Calculated properties

crystal & symmetry & functional & remark & heat of formation [eV per atom] \\
\hline
In4Fe3Mn & P4/mmm & DFT-LDA & doubtful: it relaxed to a cell whose proportions differ from the given one's by over 8% & 0.30 \\
Hf2MoSe3Te3 & P3m1 & r2SCAN+rVV10 & - & -0.95 \\
Ga2MgSiN4 & I-42m & RPA@r2SCAN & - & -0.95 \\
Sc3O & P63/mcm & TM & - & -1.53 \\
SrMgAg5 & I-4m2 & HSE06 hybrid DFT & - & -0.20 \\
Ga4Cu2La3 & C2/m & HSE06 hybrid DFT & - & -0.61 \\
Ag2BaSiSe2Te2 & Fmm2 & r2SCAN meta-GGA & - & -0.77 \\
GaCsSe3 & Cc & DFT (PBEsol) & - & -0.77 \\
GaNiMo4S8 & F-43m & r2SCAN meta-GGA & - & -0.89 \\
GdScGa & I4/mmm & PET-OMat-S (machine-learned potential) & - & -0.45 \\
HfTiCo2B6 & C2/m & r2SCAN meta-GGA & - & -0.70 \\
AlFe2Nb & P4/mmm & RPA@PBEsol & doubtful: it includes the strain energy of another functional's geometry & -0.23 \\